r2SCAN predicts that Ca<sub>3</sub>MgTe<sub>4</sub> in R-3m has an average volume per atom of 30.9 A^3/atom.

r2SCAN gives LaNiSi<sub>2</sub>(101) surface in Cmcm (NM calculation) a surface energy per unit area of 1.39 J/m².